a-Zr0.67Ti0.25Ta0.08Ox | r2SCAN+rVV10 (remark: a learned potential made the glass) | vibrational specific heat (harmonic, T = 100 K): 0.176 J/(g K) | vibrational specific heat (harmonic, T = 150 K): 0.281 J/(g K) | vibrational specific heat (harmonic, T = 200 K): 0.365 J/(g K) | vibrational specific heat (harmonic, T = 250 K): 0.426 J/(g K) | vibrational specific heat (harmonic, T = 300 K): 0.471 J/(g K) | vibrational specific heat (harmonic, T = 400 K): 0.528 J/(g K)